Computed values

clean Pt(111), ordered monolayer of the thiol C2H6S (R-SH → RS* + ½ H2, R = ethyl), 3.75 molecules per nm², 1 per cell
functional: r2SCAN+rVV10 on rev-vdW-DF2 geometries
remark: not checked against measurements
reaction energy per molecule (from the uncoated surface and the gas, negative if favourable): -1.81 eV
work function of the uncoated surface: 5.82 eV

alpha-quartz SiO2 (space group P3221), Mg on Si's site next to a vacancy of O, net spin 0 μB at charge +2 and 1 μB at charge +1, in a metastable form at charge +1
functional: HISS
remark: it has rearranged away from the named sites; an unsure charge correction
mass-weighted displacement ΔQ between the charge states (+2/+1): 10.18 amu^½ Å
largest displacement of an atom between the charge states (+2/+1): 1.09 Å

SiH(OH)₂-H + HO₂⁻ reaction (Si–H oxidation in water), 3 further explicit waters, etchant at 1 mol/L, multistep oxidation
functional: LC-ωPBE-D3(BJ)/SMD//B3LYP-D4
remark: this method missed its lab check
Gibbs energy of the reactant complex relative to the separated reactants (25 °C): -10.5 kJ/mol
Gibbs energy of the first transition state relative to the separated reactants (Si-O forms, 25 °C): 27.1 kJ/mol
Gibbs energy of the intermediate relative to the separated reactants (adduct, 25 °C): 4.9 kJ/mol
Gibbs energy of the second transition state relative to the separated reactants (H-O forms, Si-H breaks, O-O breaks and H transfer, 25 °C): 76.3 kJ/mol
Gibbs energy of the product complex relative to the separated reactants (25 °C): -448.4 kJ/mol

NH2NH adsorbed on Mo(110) precovered with 1.1 PhMe per nm², 1.75 nm² cell
functional: optB88-vdW//rev-vdW-DF2
remark: the same calculation in rev-vdW-DF2 missed its lab check on clean surfaces
formation energy (against NH3(g) and H2(g)): -0.27 eV

rutile (titanium dioxide), Ru_Ti, net spin 3 μB at charge +1 and 2 μB at charge 0, in a metastable form at charge +1
functional: DD-r2SCAN
remark: depends on the cell's size; such values missed their lab check
emission width at 0 K (electron capture at charge +1): 0.51 eV

silicon (space group #227), Pd on Si's site at the perfect 60° dislocation, Burgers vector 1/2⟨110⟩, line along ⟨110⟩, glide plane (111), core structure: glide set, with a 5/7 ring and its core atoms paired along the line, one defect per 15.4 Å of line
functional: HSE06 on r2SCAN geometries
remark: not checked against measurements
most stable charge state (at the core, Fermi level at mid-gap): 0.00 e
most stable charge state (in the bulk, Fermi level at mid-gap): 0.00 e
transition level above the bulk valence band (+2/+1, in the bulk): 0.07 eV
transition level above the bulk valence band (+1/0, in the bulk): 0.36 eV
transition level above the bulk valence band (0/-1, in the bulk): 0.87 eV

molybdenum disilicide (space group #180), (0001) surface plane, C40 structure, 19.7 Å slab, relaxed in the 1×1 cell, cut between atomic planes 2.19 Å apart, with Mo and Si outermost on both sides
functional: DFT-r2SCAN
remark: treated as a metal, though r2SCAN gives it a small gap
work function: 4.09 eV
observed: MoSi2 (I4/mmm): work function = 4.73 eV

a-InGaZnO₄ (6.9 OH/nm²), band of the O-H stretch of OH bonded to two Zn (one mode per cell) at the reacting site after the step O-H* + O-SiH2(NEt2)* → (O)2SiH2* + HNEt2 (earlier: SiH2(NEt2)2 binds at O-H and loses NEt2 as HNEt2), 1.2 nm² cell
functional: rev-vdW-DF2
remark: not checked against measurements; one small patch, and a learned potential made the glass; the product may have lower forms
infrared intensity (per cell, field normal to the surface): 22 km/mol

clean Cu(100), ordered monolayer of the carboxylic acid C13H23F3O2 (R-COOH → RCOO* + ½ H2, R = 12,12,12-trifluorododecyl)
functional: rev-vdW-DF2
remark: this kind of calculation missed its lab check
packing density with the lowest energy per molecule (out of 3.16, 3.94 and 4.51): 3.94 molecules/nm²

aqueous oxidation of the Si-H bond of SiH2(CH3)-H (a cluster model of hydrogen-rich SiC or SiCO) by H2O2, 3 further explicit waters, etchant at 1 mol/L, an alternative to the lowest path found, multistep oxidation
functional: r2SCAN-D4/SMD//B3LYP-D4
remark: this method missed its lab check
Gibbs energy barrier at 25 °C (largest rise from the reactants or any minimum reached first): 111.1 kJ/mol

alpha-beryllium oxide, (F_O + B_Be) complex, charge 0, C1 symmetry, atom: the defect's F, with 3 Be as neighbours
functional: DFT-r2SCAN
single-atom (Einstein) wavenumber (stiffest axis, with all other atoms held): 429 cm-1
single-atom (Einstein) wavenumber (middle axis, with all other atoms held): 396 cm-1
single-atom (Einstein) wavenumber (softest axis, with all other atoms held): 368 cm-1

3-atom Zn cluster on TiN(111) terminated by a complete F layer at the positions of the next N layer, lowest form found, unreacted with the surface
functional: r2SCAN+rVV10
remark: this method missed its lab check; an idealized termination
binding energy per atom against isolated adatoms (positive if bound): 0.18 eV
energy to detach one atom as an isolated adatom: 0.43 eV
energy per atom relative to the bulk metal: 1.39 eV
binding energy per atom against free atoms (positive if bound): 0.29 eV

NiSi(010) surface step CH₃CH(CH₃)NCCH₂(ad) → CH₃C(CH₃)NCCH₂(ad) + H(ad) (Ni/Si-terminated, cell edges b < a < c)
functional: r2SCAN+rVV10//rev-vdW-DF2
remark: not checked against measurements
reaction energy (each species adsorbed separately): -0.01 eV

one additional O atom incorporated in an amorphous Ni₅₅W₄₅ matrix, in one cell, at the most stable site, with nearby atoms W 2.07, W 2.07, Ni 2.09, W 2.09, W 2.23 Å away, without zero-point energy
functional: DFT-r2SCAN
remark: not checked against measurements; the glass itself settled at a site, which makes this unsure; a most stable site has a host atom moved to another place, and a lower one may have been missed; a learned potential made the glass
solution energy at the most stable site (per atom, from triplet O2 gas): -2.17 eV

ferroelectric Pca2_1 Hf₀.₅Zr₀.₅O₂(001) film sandwiched between O-terminated IrO₂(100) electrodes under short-circuit conditions, 8 cation planes thick, ordered alloy, rutile IrO2 strained to fit the film, abrupt single-domain model, polarization counted from cubic fluorite, with 1/2 O added and 1/2 H added for each outermost cation at its top interface, polarized away from the top interface, at the interface that the polarization points away from
functional: r2SCAN+rVV10
remark: not checked against measurements; the film reconstructed here
greatest height of the film's O beyond its outermost cations: 1.48 Å

monoclinic hafnia, (Ta_Hf + Ba_Hf) complex, in its lowest form at each charge
functional: DD-r2SCAN
remark: not checked against measurements
transition level above valence band (-1/-2): 5.41 eV
pressure coefficient of the transition level's height above the valence band (-1/-2): 9 meV/GPa
pressure coefficient of the transition level's depth below the conduction band (-1/-2): -2 meV/GPa

PtCoO2 (space group R-3m), delafossite structure, in tension along [10-10], other stresses relaxed
functional: DFT-r2SCAN
strain energy (at 1% tensile strain): 0.9 meV/atom
strain energy (at 2.5% tensile strain): 5.7 meV/atom
strain energy (at 5% tensile strain): 22.3 meV/atom
strain energy (at 7.5% tensile strain): 49.0 meV/atom
strain energy (at 10% tensile strain): 84.9 meV/atom
strain energy (at 12.5% tensile strain): 128.6 meV/atom

strontium and tin co-doped zinc blende AlN, 8.33 at.% Sr and 8.33 at.% Sn on the cation sublattice, stress-free, one quasi-random Al40Sr4Sn4N48 cell
functional: DFT-PBEsol
remark: not checked against measurements
lattice constant a: 4.510 Å

perovskite BaTiO₃:K,Ta with 2 K_Ba and 2 Ta_Ti per 8 formula units, one quasi-random cell, stress-free, space group Cm, pseudocubic axes a ≤ b ≤ c
functional: DFT (LDA)
remark: not checked against measurements; the cell is polar, so this may be a frozen ferroelectric's response; includes local shifts around the defects
ionic polarization from formal charges: 15.8 μC/cm²

gaseous GeCl2(C2H4), name: dichloro(ethylene)germanium
functional: binary-encounter-Bethe (BEB) theory on Hartree-Fock orbitals with an ωB97M-V threshold
remark: this method missed its lab check
peak total electron-impact ionization cross section: 14.7 Å²

amorphous In-Zn-O with In:Zn = 5:1, O atom (bonded to 3 In at 2.04 to 2.28 Å), defect-free, quenched sample 6
functional: HSE06 on r2SCAN geometries
remark: such values missed their lab check; a learned potential made the glass
quadrupole coupling C_Q of ¹⁷O: 5.25 MHz

wurtzite aluminum nitride, (Si_Al + Mg_Al) complex, charge 0, atom: N with 1 Si at 1.73 Å, 2 Al at 1.89 to 1.91 Å and 1 Mg at 2.07 Å, 1.7 Å from the defect
functional: HSE06 ΔSCF on r2SCAN geometries
remark: such values missed their lab check
core-level N 1s binding-energy shift (relative to the perfect crystal): 0.16 eV

SiC (space group P63mc), Cu on Si's site at the C core of the basal 90° Shockley partial, 4H polytype, Burgers vector 1/3⟨1-100⟩, line along ⟨11-20⟩, glide plane (0001), core structure: glide set, with the single-period reconstruction, one defect per 12.3 Å of line
functional: DFT-r2SCAN
remark: not checked against measurements
transition level above the bulk valence band (0/-1, at the core): 1.31 eV
transition level above the bulk valence band (-1/-2, at the core): 1.78 eV
transition level above the bulk valence band (+1/0, in the bulk): 0.02 eV
transition level above the bulk valence band (0/-1, in the bulk): 0.97 eV
transition level above the bulk valence band (-1/-2, in the bulk): 1.63 eV
transition level above the bulk valence band (-2/-3, in the bulk): 2.35 eV

Al4Sb3As (space group P-43m), Ni on Al's site, an ordered alloy
functional: DFT-HSE06
remark: spin-orbit coupling matters here, and is left out; less sure for a partly filled d or f shell; this method missed its lab check
transition level above valence band (0/-1): 0.09 eV
transition level below conduction band (0/-1): 1.33 eV